With PBE0, we obtain for Al2SiTe [I-42d] (+0.75% shear strain between [001] and [100]) a calculated electronic band gap of 2.23 eV.
Calculations on AgAuN4Te2 [P-1, triclinic] (-0.75% [010] uniaxial strain) with rVV10 (remark: without LO-TO splitting) yield a top zone-centre optical mode of 2294 cm⁻¹.
Calculations on Y2GeBr2 [R-3m, rhombohedral] with DFT (LDA) yield a volume per atom of 26.6 Å3/atom.
Calculations on Au2AgCu [P4/mmm, tetragonal] with DFT-PBEsol yield a volume per atom of 15.5 Å3/atom.
Calculations on NbWSe4 [P2/m, monoclinic] (in the NbWS4 lattice) with DFT-HSE06 yield a calculated electronic band gap of 0.00 eV.
Calculations on HfPt2Zn [P4/mmm, tetragonal] with HSEsol+SOC yield an electronic density of states near the Fermi level (within about 0.2 eV) of 0.293 states/eV per atom.
With HISS, we obtain for K2ThCu2S4 [C2/m, monoclinic] (under an applied pressure of 6 GPa) (remark: without LO-TO splitting) a top zone-centre optical mode of 344 cm⁻¹.
With DFT-HSE06, we obtain for Al6GaN3As4 [R3m, rhombohedral] an electronic density of states near the Fermi level (within about 0.4 eV) of 0.038 states/eV per atom.
Calculations on LuGaNb2O8 [Cm, monoclinic] with DFT-r2SCAN yield a lowest Γ-point phonon frequency excluding acoustic modes (imaginary reported as negative) of 80.18 cm⁻¹, a mean clamped-ion dielectric constant of 4.203 and a polarization-averaged long-wavelength refractive index of 2.050.
Calculations on NaLiCa2AsP [Pm] with DFT-r2SCAN yield a ΔE_f of -1.07 eV atom⁻¹.
Calculations on BeCd4Te5 [I-4, tetragonal] with M08-HX yield a calculated electronic band gap of 4.20 eV.
With SevenNet-l3i5 (machine-learned potential), we obtain for La2OSeF2 [R-3m, rhombohedral] a VRH shear modulus G of 40.46 GPa, an aggregate Young's modulus Y (VRH) of 105.4 GPa, a single-crystal elastic constant C11 of 153.2 GPa, a single-crystal elastic constant C12 of 73.16 GPa, a single-crystal elastic constant C13 of 51.83 GPa and a single-crystal elastic constant C33 of 141.2 GPa.
Calculations on Ti2WRh [P4/mmm] with DFT-PBEsol yield a calculated electronic band gap of 0.00 eV.
Calculations on LaPt4Ag [P-6m2, hexagonal] with DFT-HSE06 yield an electronic density of states near the Fermi level (within about 0.2 eV) of 0.398 states/eV per atom.
Calculations on Ta2CrIr [P4/mmm, tetragonal] (under an applied pressure of 8 GPa) with DFT-r2SCAN yield a volume per atom of 14.9 Å3/atom.
With DFT-HSE06, we obtain for SrGaAlTeSe3 [Aem2, orthorhombic] a calculated electronic band gap of 2.35 eV.
Calculations on NaZnIrH6 [F-43m, cubic] with DFT-r2SCAN (remark: without LO-TO splitting) yield a top zone-centre optical mode of 2184 cm⁻¹.
With PET-OMat-S (machine-learned potential), we obtain for ZrCoNiSi2 [I-4m2] a K_0 of 167 GPa.
Calculations on Sc2CoPd [P4/mmm, tetragonal] with rMS-RPBEl yield a volume per atom of 17.0 Å3/atom.
With BEEF-vdW, we obtain for KSe [Immm, orthorhombic] a volume per atom of 39.4 Å3/atom.
Calculations on HfTiOS [P63mc, hexagonal] with DFT-HSE06 yield a ΔE_f of -1.76 eV atom⁻¹.
With PET-OMAD-S (machine-learned potential), we obtain for Ca2Pd2Ag [Immm, orthorhombic] a volume per atom of 21.2 Å3/atom.
Calculations on Au2Cu3In [P-6m2] with SevenNet-l3i5 (machine-learned potential) (remark: without LO-TO splitting) yield a top zone-centre optical mode of 240 cm⁻¹.
With DFT-r2SCAN, we obtain for CsRbSe [P4/nmm] (on the lattice of CsKSe) a calculated minimum direct band gap of 2.545 eV.